DFT results

We ran DFT-PBEsol on Ba3Ti2ZrO9 (Cmmm) and found that its density is 6.193 g/cm³, its mean distance to the nearest neighbour is 2.152 Å, its lattice constant a is 5.714 Å, its lattice constant b is 17.14 Å, its lattice constant c is 4.068 Å and its mean distance from the Zr site to its 6 nearest neighbours is 2.076 Å. We ran DFT-PBEsol on a sheet of Al2SeS (+0.75% biaxial strain in its plane) and found that its mean distance to the nearest neighbour is 2.390 Å, its height between the outermost atoms is 4.816 Å, its shortest distance from S to its first shell of neighbours is 2.347 Å and its longest distance from S to its first shell of neighbours is 2.347 Å. When Hg2O (Pn-3m) (at 2 GPa) is calculated with revTPSS (remark: doubtful), the density of states within about 0.2 eV of the Fermi level is 0.210 states/eV per atom. We ran PET-OMAD-S (machine-learned potential) on TiTa (Cmmm) (uniaxial strain ∥ [100]: -0.8%) and found that its lowest optical phonon at the zone centre (negative if imaginary) is 11.13 cm⁻¹. When In3AlGa2P3As3 (P31m) (P31m site ordering, fraction of unlike pairs = 67%) is calculated with DFT-PBE, the volume is 25.0 Å³/atom. We ran PBE+D3(BJ) on CdZnO2 (P3m1) (uniaxial strain ∥ [0001]: +1%) (remark: doubtful: the gap is so narrow that the bands may be crossed or inverted) and found that its theoretical smallest direct gap is 0.025 eV. When CuCd2GaTe4 (Cm) is calculated with MACE-MPA-0 (machine-learned potential), the shear modulus (Hill average) is 14.56 GPa, the Young's modulus (Hill average) is 38.71 GPa, the Poisson's ratio (Hill average) is 0.329, the longitudinal speed of sound in a polycrystal is 3.215 km/s, the transverse speed of sound in a polycrystal is 1.622 km/s and the elastic Debye temperature is 169.6 K. We ran DFT (r2SCAN) on InAl3N4 (Cm) (fixed GaAl3N4 cell) and found that its mean distance to the nearest neighbour is 1.869 Å and its mean distance from the In site to its 4 nearest neighbours is 2.059 Å. When face-centered cubic gold is calculated with DFT-PBEsol, the density of states within about 0.2 eV of the Fermi level is 0.284 states/eV per atom, the mean Fermi velocity is 13.37 10⁵ m/s, the shear modulus (Hill average) is 23.63 GPa, the Young's modulus (Hill average) is 67.82 GPa, the elastic constant C11 is 192.3 GPa and the elastic constant C12 is 166.0 GPa. Measurements on it find a shear modulus of 28 GPa (fcc, 293 K), a Young's modulus of 77 GPa (298 K, commercially pure), a C11 of 192.9 GPa (fcc, single crystal, 298 K) and a C12 of 157 GPa (fcc). When Sc3Fe2Si3 (Cmcm) is calculated with DFT-PBE, the density of states within about 0.4 eV of the Fermi level is 0.624 states/eV per atom. When cubic cesium cadmium trichloride (under biaxial strain of +3% in the (001) plane, other dimensions fixed) is calculated with DFT-PBEsol, the energy relative to the unstrained cell is 11.09 meV/atom and the mean in-plane stress, positive in tension is 2.114 GPa. We ran BLYP on IrCu (R-3m) and found that its density of states within about 0.2 eV of the Fermi level is 1.167 states/eV per atom and its mean Fermi velocity is 3.753 10⁵ m/s.